DFT results

crystal; space group; system; theory; remark; m_e* [m_0]; measured
gaspéite (nickel carbonate); -; uniaxial [1-100] strain of +2%, laterally clamped; r2SCAN; "not the ground state; doubtful"; 3.00; -
silicon tetrachloride (SiCl4); I-43m; under an applied pressure of 1.5 GPa; MN15-L; -; 0.52; -
Li2Sc2SiS6; Cc; -; PBEsol; -; 2.51; -
ZrTi3O8; Pm; -; r2SCAN; -; 4.50; -
Ag2CdSnS4; Ama2; -; r2SCAN; -; 0.11; -
Hg3PI3; Pm; -; HSE06; -; 0.15; -
Al3GaO4; C2; -2% (001) biaxial strain; LDA; doubtful; 0.90; -
theta-Al2O3; C2/m; -; WC; doubtful: the differences between the cells may be largely numerical noise or rounding; 0.38; -
SrTaNO2; Pmc2_1; uniaxial strain ε = +1% along [010]; WC; -; 0.65; -
MgTl2CdF6; P4/mmm; under an applied pressure of 12 GPa; r2SCAN; -; 0.42; -
Na2SnTe3; Cmc2_1; -; r2SCAN; -; 1.56; -
Sn2Cd3S3Se2; R3m; -; PBEsol; -; 0.58; -
ScAsS4; I-4; -; SCAN+rVV10; -; 1.17; -
Rb2ZnSnTe4; I-42m; uniaxial [001] strain of -1.5%, laterally clamped; sX-LDA; -; 0.34; -
bcc argon; Im-3m; -; LDA+SOC; -; 0.61; Ar (solid, Fm-3m): electron mass 0.45 m_e (from Wannier series of methyl iodide impurity, impurity absorption spectra)
BeCd3S2Te2; R3m; -; r2SCAN; -; 0.15; -
indium vanadate (InVO4); I4_1/a; -; r2SCAN; -; 1.15; -
Sr2TeSeV4O16; C2/m; uniaxial strain ε = +1% along [100]; r2SCAN; -; 1.12; -
pyrochlore Sc2Si2O7; Fd-3m; +6.75% shear strain between [001] and [110]; SCAN; -; 2.24; -
C15H7Cl2N4O2; P2_1/c; -; rev-vdW-DF2; -; 1.05; -
Y2SnTe4; Cm; under an applied pressure of 2 GPa; TASK; doubtful; 0.45; -
CaIn2I4; C2/m; -; WC; -; 0.59; -
Fe2As2TeSe; P-1; -; PBEsol; -; 1.11; -
brannerite-type zinc metavanadate; C2/m; uniaxial strain ε = -1% along [001]; r2SCAN; -; 1.65; -